First-principles data

With the study of doping limits (r²SCAN+rVV10, against HSE06's band edges), we obtain for Cd(SH)Br [Pmn21] an n-type doping limit (E$_{CBM}$ − E$_F$) of 0.60 eV.
Calculations on CsErCdTe3 [Cmcm] with the study of doping limits (r²SCAN+rVV10, against HSE06's band edges) yield an n-type doping limit (E$_{CBM}$ − E$_F$) of 0.43 eV, a p-type dopability limit above the valence band edge of -0.27 eV and a higher of the two doping limits, each measured into the gap from its band edge of 0.43 eV.
Calculations on rosiaite-type calcium metaantimonate with the study of doping limits (r²SCAN, against HSE06's band edges) yield an n-type doping limit (E$_{CBM}$ − E$_F$) of -0.53 eV and a p-type dopability limit above the valence band edge of 1.27 eV.
With the study of doping limits (r²SCAN, against HSE06's band edges), we obtain for Cu$_2$In$_2$SSe$_3$ [C2] an n-type doping limit (E$_{CBM}$ − E$_F$) of -0.23 eV and a p-type dopability limit above the valence band edge of -0.15 eV.